Calculated properties

When SrAl2O4 (Ama2) is calculated with r²SCAN, the Kurtz–Perry effective second-harmonic generation coefficient dKP is 0.47 pm/V, the largest nonlinear optical coefficient d with fundamental and second harmonic polarised in the same direction is 0.58 pm/V and the Miller's delta is 0.086 pm/V.